{"formula": "Ca2Y4Zn3", "sg": "I4/mmm", "xc": "DFT-r2SCAN", "net magnetic moment [μB/atom]": 0.0}
{"formula": "monoclinic Mg2RhSi2", "sg": "No. 12", "xc": "DFT-r2SCAN", "net magnetic moment [μB/atom]": 0.0}
{"formula": "triclinic Ti5V2O13", "sg": "No. 2", "xc": "r2SCAN+U", "remark": "the magnetic order is undecided", "net magnetic moment [μB/atom]": 0.2}
{"formula": "rhombohedral Mg5Sn3(CN2)2N6", "sg": "No. 166", "xc": "DFT-PBEsol", "net magnetic moment [μB/atom]": 0.0}